[r2SCAN+rVV10] SrHgSn [F-43m], (210) surface: specific surface energy = 0.80 J m⁻²
[DFT-r2SCAN] BaSn2 [P-3m1], (11-22) surface: specific surface energy = 0.51 J m⁻²
[DFT-r2SCAN] Nb4RuBa3LiO15 [Pmc21, #26], (110) facet (remark: perhaps lowered by a distortion): specific surface energy = 1.09 J m⁻²
[DFT-r2SCAN] WRu4Sr8TeO24 [C2/m, #12], (001) facet: specific surface energy = 0.67 J m⁻²